Simulation summary

tetragonal Rh$_{4}$Mn (121) [#87]
functional: r2SCAN meta-GGA
work function Φ: 4.88 eV

monoclinic Pd$_{5}$Se$_{4}$ (10$\bar{2}$) [#14]
functional: r2SCAN meta-GGA
work function Φ: 5.36 eV

Fe2Ni8Ge [C2/m], (51-1) surface
functional: r2SCAN meta-GGA
work function Φ: 4.94 eV

tetragonal Mn$_{3}$Ta$_{5}$ (103) [#123], nonmagnetic calculation
functional: r2SCAN meta-GGA
work function Φ: 4.51 eV

Nb3Te [Pm-3n], (110) surface
functional: r2SCAN meta-GGA
work function Φ: 3.91 eV

tetragonal ZnLa$_{2}$Sb$_{4}$ (111) [#115]
functional: r2SCAN meta-GGA
work function Φ: 3.72 eV

tetragonal Ni$_{5}$CaSi$_{2}$ (100) [#139], nonmagnetic calculation
functional: r2SCAN meta-GGA
work function Φ: 3.85 eV

orthorhombic Ga$_{3}$MnMg$_{2}$ (111) [#63]
functional: r2SCAN meta-GGA
work function Φ: 3.91 eV

orthorhombic Pd$_{3}$Ba$_{2}$ (021) [#64]
functional: r2SCAN meta-GGA
work function Φ: 1.95 eV

hexagonal Sn$_{4}$Ga$_{2}$Mn$_{6}$Th (10$\bar{1}$1) [#191]
functional: r2SCAN meta-GGA
work function Φ: 4.32 eV

cubic Tc$_{2}$MoTi (210) [#225]
functional: r2SCAN meta-GGA
work function Φ: 4.06 eV

tetragonal Al$_{2}$ZnSi (111) [#123]
functional: r²SCAN+rVV10
work function Φ: 4.12 eV

monoclinic Ru$_{2}$Ni$_{5}$ (221) [#15]
functional: r2SCAN meta-GGA
work function Φ: 4.88 eV

CaHf2Ir3 [P4/mmm], (001) surface
functional: r2SCAN meta-GGA
work function Φ: 1.90 eV

Nb$_{4}$SiC$_{3}$ MAX phase (10$\bar{1}$0)
functional: r²SCAN+rVV10
work function Φ: 3.87 eV

cubic IrNb$_{3}$ (221) [#223]
functional: r2SCAN meta-GGA
work function Φ: 3.83 eV

Sc4Co4Ge7 [I4/mmm], (310) surface
functional: r2SCAN meta-GGA
work function Φ: 3.73 eV

tetragonal ordered FeGa$_{0.25}$Al$_{0.75}$ (112) [#139]
functional: r2SCAN meta-GGA
work function Φ: 4.47 eV

orthorhombic OsMn (011) [#51]
functional: r2SCAN meta-GGA
work function Φ: 4.59 eV

hexagonal AlZr$_{2}$N (21$\bar{3}$0) [#194]
functional: GGA-PBEsol
work function Φ: 3.20 eV

orthorhombic Ti$_{2}$Si$_{3}$ (111) [#69]
functional: r2SCAN meta-GGA
work function Φ: 4.28 eV

tetragonal ordered PdIn$_{0.5}$Al$_{0.5}$ (001) [#123]
functional: GGA-PBEsol
work function Φ: 3.75 eV

Sc4SbTe4 [C2/m], (201) surface
functional: r²SCAN+rVV10
work function Φ: 4.22 eV

cubic ZnZr (211) [#221]
functional: r2SCAN meta-GGA
work function Φ: 3.78 eV